Computed values

Compound  Symmetry  Method  Remark  Magnetic moment [μB/atom]
dirhenium heptoxide (Re₂O₇)  R3̄  r2SCAN  -  0.00
Y7Cu16Sc8BTe32  Cm  HSEsol  -  0.00
Fe₈CuBa₇As₁₆O₄₄  P1  r²SCAN+U  the magnetic order is undecided  0.01
Tc₂MoB  Cmcm  r2SCAN  -  0.00
KTaB2O6  Cmc21  PBEsol  -  0.00
ZrMn₂O₆  Pbcn  r2SCAN  -  0.00
MgGe₃O₇  P1̄  r2SCAN  -  0.00
KTh2(PO4)3  P213  r2SCAN  -  0.00
GaRh₈Nb₈Ge₇  F4̄3m  r2SCAN  -  0.00
MoB  Pnma  r2SCAN  -  0.00
rubidium aluminate (RbAlO₂)  Fd3̄m  r2SCAN  -  0.00
Mo₃Mg₄O₁₂  Pnma  r²SCAN+U  -  0.00
Hf₂MgLiB₆  P3̄m1  r2SCAN  -  0.00
Zr₃Y₄N₈  P4₁32  r2SCAN  -  0.00
ErRbS₂  R3̄m  r2SCAN  4f moments left out  0.00
Mg₁₀P₄N₁₃F  Cm  r²SCAN+rVV10  -  0.00
Al₆Ca₂O₁₁  C2/m  r2SCAN  -  0.00
hexagonal C40 titanium disilicide  -  r2SCAN  -  0.00
SrRb₃IO₆  R3̄c  r2SCAN  -  0.00
V₂Ti₄O₁₃  C2/m  r²SCAN+rVV10  -  0.00
ZrYb₄N₄  R3̄m  r2SCAN  the magnetic order is undecided  0.00
GeV₂MoO₁₀  P4/n  r²SCAN+U  -  0.00
ZnMg₂Rb₃As₃  Pmmn  HSE06+D3  -  0.00
ZnBeS2  Pna21  r²SCAN+rVV10  -  0.00
AlGeSe₃  R3̄  HSE06+D3  -  0.00
Au₂PdBa₂  Cmcm  r2SCAN  -  0.00
FeCo3Al4  Im-3m  r2SCAN  -  0.00
Al₂In₃LiAs₄Te₂  P4̄m2  r²SCAN+rVV10  -  0.00
La2Ni3  Cmce  r2SCAN  -  0.00
Al₂Rh₃Ti  Cmme  r²SCAN-L  -  0.00
Co₄Ca₇Na₅N₁₂  Pm  r2SCAN  -  0.00
HgKF₃  Pm3̄m  r2SCAN  -  0.00